First-principles data

According to diffusion Monte Carlo on cohesion (with LDA's fixed nodes, against r2SCAN), Be4Te3Se in P-4m2 has a DMC correction to E_coh of -0.09 eV atom⁻¹.
At the r2SCAN level, the (11-21) surface plane of SrCu6As4 in P-6m2 shows an electron work function of 4.4 eV.
At the PBEsol+DMFT at 600 K, paramagnetic level, Ca3Mn2Ge3O12 in I41/a shows a maximum root-mean-square z component of the instantaneous local moment in DMFT of 3.98 μB, a largest PM-state long-lived site magnetic moment along one axis calculated with DMFT of 3.91 μB and an Eg (DMFT, paramagnetic) of 1.67 eV.
According to r2SCAN, CsB6 in Pm-3m has a theoretical density of 4.00 g/cm^3, a formation energy ΔEcp relative to the most competing phases of 132 meV atom⁻¹, an E_coh of 5.27 eV atom⁻¹ and a DOS at the Fermi level of 0.23 per eV per atom.